reduced-density amorphous InGaZnO$_{4}$ (ρ = 5.24 g cm⁻³), Ga atom (bonded to 4 O; 2.92 Å from the defect) at interstitial H (charge -1; as H on metal; nearest metals Ga at 1.6 Å, In at 2.7 Å, Ga at 2.7 Å, Ga at 2.9 Å and Zn at 2.9 Å) by r2SCAN meta-GGA (remark: not checked against measurements; a learned potential made the glass; usually not the lowest form at this charge; without the cell's charged background, about 0.2 eV higher per unit of positive charge; with the core hole its sign may differ) -> Ga 1s BE shift (initial state only) vs. mean Ga BE of the defect-free film -0.15 eV, initial-state Ga 1s core-level binding energy shift relative to the same atom in the defect-free structure -0.30 eV